r²SCAN+D4 predicts that AsOBr in C2, no. 5 has a chain binding energy of 144 meV/Å and a binding energy per unit chain length with the dispersion term omitted of 71 meV/Å. r²SCAN+rVV10 gives Hf3InN in Cmcm, no. 63 a width of the hyperbolic energy window of 0.00 eV, a chroma of 4, a lightness in CIE L*a*b* colour space of 76, an a* of -1, a b* of 4 and a lowest plasma energy ħω_p over all polarisations of 2.33 eV. r²SCAN+rVV10 predicts that ScMoO4 in C2/m has a highest magnetic moment on any atom of 0.36 μ_B, a magnetisation μ0M of 0.00 T and a ferromagnetic stabilization energy relative to the lowest competing magnetic order of -28 meV per magnetic atom. r2SCAN meta-GGA gives Tc2RuC in P-3m1 a mass per unit volume of 10.81 g/cm³, a formation energy ΔEcp relative to the most competing phases of 38 meV per atom, a cohesion energy of 6.65 eV per atom and a DOS at the Fermi level of 0.51 per eV per atom. isotropic Eliashberg theory in r²SCAN predicts that Ti2Cu2SiP in P4mm, no. 99 has a superconducting critical temperature Tc (isotropic Migdal–Eliashberg, r2SCAN) of 0.0 K. r2SCAN meta-GGA predicts that ScHfAl3C4 in P6_3mc, no. 186 has a mass per unit volume of 5.50 g/cm³, a formation energy ΔEcp relative to the most competing phases of 40 meV per atom, a cohesion energy of 6.32 eV per atom and a DOS at the Fermi level of 0.08 per eV per atom. r²SCAN+rVV10 predicts that In3Te4Cl in Cm, no. 8 has a largest principal effective mass of holes of 5.99 m₀, an energy separation between the highest and second-highest valence bands at the VBM k-point of 1.34 eV, a smallest splitting between the lowest and next conduction bands near the conduction band minimum of 0.57 eV, a minimum energy spacing between the highest and second-highest valence bands near the band edge of 0.93 eV, an energy separation between the CBM and the opposite-spin conduction band edge of 0.00 eV and a splitting between the spin-up and spin-down valence band maxima of 0.00 eV. PBEsol, for the best-conducting or the mean polarisation predicts that BaCu2In in R-3m (wavelength: 555, thickness: 10) (remark: above a zero of ε1 at 2.84 eV that is too damped to count) has an energy of the first plasmon for the polarisation of highest conductivity or averaged over polarisations of 9.57 eV.